First-principles data

DFT-PBEsol predicts that a neutral vacant Sn site in AgCuHgSnTe4 [I-4, #82] (periodic cell with 32 atoms) (remark: doubtful: the moment doesn't fit the electron count, so bands are partly filled on this k-mesh) has a cell spin magnetic moment of 0.744 Bohr magnetons and a maximum site-projected spin moment of 0.061 Bohr magnetons.
DFT-HSE06 predicts that Mg3ZnPt6Si2 [R3m] has an electronic DOS in a window of about ±0.4 eV centered on the Fermi energy of 0.193 states/eV per atom.
HSEsol predicts that CuGaOS(110) surface [P21/c, #14] (8.9 Å thick film) has an EA of 3.8 eV.
SevenNet-l3i5 (machine-learned potential) gives YZnNiGe2 [I-4m2, #119] (remark: without LO-TO splitting) a highest optical phonon frequency at Γ of 243 cm⁻¹.
DFT-PBEsol predicts that ZrTi5N [Cm, #8] has a calculated band gap of 0.0 eV.
DFT-HSE06 gives a neutral Se-on-Te antisite (site 3 of 5) in Zn8Se3Te5 [Cm] (32-atom cell, from the pure elements) (remark: doubtful: it includes the strain energy of another functional's geometry) a formation energy E_f of -0.6 eV.
DFT-PBEsol predicts that a (110) film of CaScAu4 (about 10 Å thick, with Pd for the outermost Au) has an average nearest-neighbour interatomic distance of 2.723 angstrom, a geometric thickness (center to center of the outermost atoms) of 8.273 angstrom and a substituent–host nearest-neighbor distance in the film of 2.647 angstrom.
DFT-PBEsol predicts that Pt replacing Rh in Ba2RuRhGe2 [P-4m2, #115] (site fraction 1/4) has a lattice parameter along the a axis of 4.274 angstrom, an average distance from the impurity site to the 4 nearest atoms of 2.515 angstrom and a lattice volume change on a per-atom basis of 0.410 %.